First-principles data

| Crystal | Case | Functional | Remark | Result |
|---|---|---|---|---|
| O₂(ads) on Ru(0001) at a preadsorbed hfac coverage of 1.3 nm⁻² | 1.59 nm² cell, hfac: hexafluoroacetylacetonate | r2SCAN+rVV10//rev-vdW-DF2 | the same calculation in rev-vdW-DF2 missed its lab check on clean surfaces; an adsorbed state may be short-lived; it may split as it lands | E_ad (negative = bound) -2.18 eV |
| CF₂/GaN(101̄0)-(OH,H) with one OH on every top Ga and one H on every top N | associative (non-dissociative) adsorption at 1.01 nm⁻² | HSE06-D3//r2SCAN+rVV10 | not checked against measurements; at best metastable, as a reacted form is lower in r2SCAN+rVV10; a bond of the surface opens | energy of adsorption, negative when adsorption is favorable -1.05 eV |